DFT results

Sc7Ta8N16(10-12) surface (space group P-3m1) | r2SCAN | E_vac − EF 3.31 eV
Mg4ZrN4 (space group P-1) | a search for surface states (r2SCAN) | calculated band gap narrowing due to unoccupied surface states 0.21 eV | calculated band gap narrowing due to occupied surface states 0.04 eV | calculated combined extension of occupied and unoccupied surface states into the gap 0.25 eV
NaLiSi4O9 (space group P-1) | a learned potential, on a structure that the potential relaxed and DFT didn't | mean atomic volume of the structure optimised with a machine-learned potential and not with DFT 13.25 A^3/atom | energy of formation ΔEf from a machine-learned interatomic potential at the geometry optimized with that potential rather than DFT -2.984 eV atom⁻¹ | ΔE_MLIP vs. competing phases (MLIP-relaxed, not DFT-relaxed) 46 meV per atom
K2NiF4-type Ca2SiO4 (space group I4/mmm) | r2SCAN | EST (hole) 0.42 eV | self-trapped hole (STH) level above Ev 1.45 eV
tantalum oxide dichloride (space group C2/m) | r2SCAN+rVV10 | E_form -2.16 eV atom⁻¹; vs expt.: TaOCl2 (phase not stated): formation enthalpy -188 kcal/mol, or -2.038 eV/atom (298 K)
LiMgZn12AlGeF32 (space group P1) | r2SCAN+rVV10 | magnetic moment 0.00 μB per atom
NiNbO4 (space group P-1) | r2SCAN | E_form -2.07 eV atom⁻¹
Li12AuZr4Nb3Te8O48 (space group P1) | r2SCANh | calculated VBM–CBM gap 2.34 eV
Ag4Bi7As8 (space group P2_1/m) | r2SCAN+rVV10 | ρ 8.63 g/cm3 | E_coh 2.88 eV atom⁻¹ | DOS at the Fermi level 0.124 per eV per atom
TlAgW2O8 (space group P2/c) | HSE06 | E_form -1.56 eV atom⁻¹
Au2SiS3(001) surface (space group P-1) | r2SCAN+rVV10 | IP 5.83 eV
SrPbCu16Be7Si7Te32 (space group P-42m) | HSEsol | magnetic moment 0.00 μB per atom
TiGe2NbO6 (space group P1) | r2SCAN | volume 15.0 A^3/atom
TaNb2C3 (space group I4/mmm) | r2SCAN | E_form -0.66 eV atom⁻¹
Ni4Pd2In2N (space group P4/mmm), (001) surface, no spin | r2SCAN | surface formation energy 1.33 J/m2
Na2Ca(O2)2 (space group P21/c) | derived from HSE06, and from the study of self-trapping (r2SCAN, with the carrier's self-interaction removed), with any spin-orbit correction | calculated band gap (including any spin-orbit correction) minus the self-trapped hole level depth 1.58 eV
RaThO3 (space group Pm-3m) | HSE06 | calculated VBM–CBM gap 4.37 eV
V2Ru(101) surface (space group I4/mmm) | r2SCAN | surface formation energy 3.18 J/m2
Y2OS2 (space group Pnma) | HSE06 | calculated VBM–CBM gap 2.44 eV
Lu2MgHfO6 (space group P2_1/c) | r2SCAN | shear modulus μ 83 GPa | E-modulus 213 GPa
Cu3TiNb3O11 (space group R-3c) | r2SCAN+U | volume 11.4 A^3/atom
ScZr3Fe2Al6 (space group R3m) | r2SCAN | maximum local moment m_max 2.61 μ_B | magnetisation μ0M 0.16 T | magnitude of the spin polarization at the Fermi level 3 % | ferromagnetic stabilization energy relative to the lowest competing magnetic order 44 meV per magnetic atom
ScAu2Al(130) surface (space group Cmcm), slab: large | learned potential, on a structure that it relaxed and DFT didn't | MLIP adsorption energy of H (MLIP-relaxed structure, no DFT relaxation) -0.38 eV | MLIP adsorption energy of S (MLIP-relaxed structure, no DFT relaxation) -2.33 eV | E_ads(H) − E_ads(S) from an MLIP (MLIP-relaxed structure, no DFT relaxation) 1.95 eV
ZrTi2GeSi5(010) surface (space group Cmcm) | r2SCAN (remark: on (010), next to Ge and Zr) | Ea(H2(g) dissociative adsorption, r2SCAN) 0.86 eV | ETS for H2 dissociation in r2SCAN 0.86 eV
YNiSb2 (space group P4/nmm) | r2SCAN+U | calculated VBM–CBM gap 0.00 eV
Cu2MgHfO4 (space group P2/m) | HSE06 | calculated VBM–CBM gap 3.40 eV
IrPt20Cu7Au4 (space group P4/mmm) | r2SCAN | volume 14.8 A^3/atom
SrAl2C2 (space group P-3m1) | r2SCAN | E_form -0.22 eV atom⁻¹
TaNbS (space group P4/mmm) | r2SCAN | volume 17.5 A^3/atom
Ho2Mn2O7 (space group P2_1) | r2SCAN+U | E_form -2.89 eV atom⁻¹
ScCoC2 (space group P4/nmm) | r2SCAN | B0 216 GPa
Ti4Re3Pd(112) surface (space group P4/mmm) | r2SCAN | E_vac − EF 4.58 eV